Calculated properties

orthorhombic manganese monoboride (MnB) (Cmcm), (010) in-plane biaxial strain of +1.6%
functional: WC
calculated bandgap energy: 0.0 eV
measured: unstrained MnB (Pnma): band gap 0 eV (a metal, no gap)

orthorhombic MnBa₂Se₄ (Fmmm)
functional: BEEF-vdW
remark: not the ground state
calculated bandgap energy: 0.0 eV